Simulation summary

With r²SCAN+rVV10, we obtain for C16H17ClO4 in P-1 a mean net atomic charge of C from Bader analysis of 0.24 e, a mean net atomic charge of H from Bader analysis of 0.06 e, a mean net atomic charge of O from Bader analysis of -1.16 e and a mean net atomic charge of Cl from Bader analysis of -0.26 e. Calculations on Y2Mn2GeSiC in Cm with r²SCAN yield an electric field gradient (EFG) V_zz at germanium nuclei of 8.73 ×10²¹ V/m², a (V_xx − V_yy)/V_zz at the Ge site of 0.23, an absolute value of the nuclear quadrupole coupling constant of germanium of 41.4 MHz, a highest nuclear quadrupole resonance frequency of germanium of 6.87 MHz, an electric field gradient (EFG) V_zz at silicon nuclei of 3.74 ×10²¹ V/m² and a (V_xx − V_yy)/V_zz at the Si site of 0.12. Calculations on InAgNa2F6 in R3 with r²SCAN yield a bulk modulus divided by modulus of rigidity of 3.45, a longitudinal wave speed c_L of 3.87 km/s, a sound velocity v_T (shear mode) of 1.77 km/s, a mean sound velocity v_m of 2.00 km/s, a T_Debye of 244 K and a minimum lattice thermal conductivity of 0.69 W/(m·K). Calculations on C15H11NO4 in P-1 with r²SCAN+rVV10 yield a minimum H–O interatomic distance of 0.99 Å, a minimum C–H interatomic distance of 1.08 Å, a minimum C–O interatomic distance of 1.21 Å, a minimum C–N interatomic distance of 1.36 Å and a closest C–C contact distance of 1.39 Å. Calculations on Y6Te2Se in C2/m with HSE06 yield a calculated electronic band gap of 0.00 eV. Calculations on Li2PrNpO2Se2 in P4mm with r²SCAN shifted to the HSE06 gap yield a refractive index in the long-wavelength limit of 2.29, an electronic contribution to the dielectric constant of 5.23, a 589 nm refractive index of 2.44, a Δn(λ → ∞) of 0.040, a Δn(589 nm) of 0.007 and a direct absorption edge (α = 1 μm⁻¹) of 2.41 eV. Calculations on CrUB4 in Pbam with r²SCAN yield a total magnetic moment per atom of 0.00 Bohr magnetons per atom. With r²SCAN+rVV10, we obtain for the 119Sn Mössbauer spectrum of 1T-SnSe2 in P-3m1 a Sn IS vs. CaSnO3 or SnO2 of 1.36 mm/s, a Sn Mössbauer ΔE_Q of -0.01 mm/s, an electric field gradient (EFG) V_zz at tin nuclei of 0.112 ×10²¹ V/m² and a (V_xx − V_yy)/V_zz at the Sn site of 0.00. With r²SCAN, we obtain for K2Mg(SO4)2·2H2O in P-1 a heat of formation of -1.77 eV per atom. Calculations on Au3Ca2Si in Cm with r²SCAN yield a calculated electronic band gap of 0.00 eV. Calculations on Sn6Te3SeS2 in C2/m with r²SCAN+rVV10 yield a stiffness coefficient c44 of 46.7 GPa, a stiffness coefficient c55 of 46.0 GPa, a stiffness coefficient c66 of 29.9 GPa, a stiffness coefficient c15 of -16.0 GPa, a stiffness coefficient c25 of 23.2 GPa and a stiffness coefficient c35 of 3.4 GPa. Calculations on CrLiPO4 in P2_1/m with r²SCAN+U yield a Weiss temperature of -260 K. Calculations on Cu6BaAs4 in I4/mmm with r²SCAN yield a CIELAB lightness L* of 63, a CIE a* of 38, a CIELAB yellow-blue coordinate b* of 19 and a chroma in the CIE L*a*b* colour space of 42. Calculations on Cu2Rh5Mn in I4/mmm with r²SCAN yield a shear modulus μ of 95.5 GPa, an elastic modulus (E) of 250 GPa, a Poisson's ratio ν of 0.31, a calculated density of 10.9 g/cc, a hydrostatic bulk modulus of 216 GPa and an A^U of 0.87. Calculations on NpCu2Ba2Se5 in C2/m with r²SCAN+rVV10 yield an average QTAIM atomic volume of Ba of 26.5 Å^3, an average QTAIM atomic volume of Cu of 14.4 Å^3, an average QTAIM atomic volume of Np of 20.1 Å^3 and an average QTAIM atomic volume of Se of 31.1 Å^3. With HSE06, we obtain for Ta2TiTe6 in C2/m a calculated electronic band gap of 0.00 eV.